anti-CdCl2-type cesium oxide, -3.6% (0001) biaxial strain by PBEsol -> lattice parameter along the a axis 3.976 Å, lattice constant c 21.26 Å, ρ_calc 4.822 g/cm3, mean NN distance 2.781 Å, shortest Cs–X distance (X in the first shell) 2.781 Å, maximum distance from Cs to its first-shell neighbors 2.781 Å [lab value: unstrained Cs2O (anti-CdCl2 type, R-3m): a = 4.256, c = 18.99 Å (single crystal, single-crystal X-ray diffraction), density = 4.71 g/cm³ (powder, calculated from measured lattice constants, X-ray density)]